Simulation summary

As1 Na1 Zn1 (space group P63mc, hexagonal) | PET-OMat-S (machine-learned potential) | volume 19.7 Å³ per atom
Be1 Se1 Te1 Zn1 (space group Pmm2, orthorhombic), uniaxial strain ∥ [001]: +1.5% | DD-r2SCANH | computed smallest direct gap 2.603 eV
Gd2ScInO (space group P4/mmm) | r2SCAN meta-GGA (remark: not the ground state) | density of states within about 0.2 eV of the Fermi level 0.395 states/eV per atom | spin polarisation near the Fermi level 20.58 % | largest spin moment on one atom 7.003 μB
Ca1 Fe2 Si2 (space group I4/mmm, tetragonal), uniaxial strain ∥ [100]: +2% | PET-OMat-S (machine-learned potential) (remark: without LO-TO splitting) | top optical phonon 400 cm⁻¹
Au2 Cu1 S4 Sb1 (space group I-42m, tetragonal) | DFT (PBEsol) (remark: without LO-TO splitting) | top optical phonon 298 cm⁻¹
In4PN2Sb (space group P-4m2) | optB88-vdW | volume 22.7 Å³ per atom
Cd2 Sb4 Si1 Sn1 (space group I-42m, tetragonal) | MACE-MPA-0 (machine-learned potential) | lowest optical phonon at the zone centre (negative if imaginary) 33.40 cm⁻¹
Rh1 W3 (space group Fm-3m, cubic) | HSE06 hybrid DFT (remark: without LO-TO splitting) | top optical phonon 186 cm⁻¹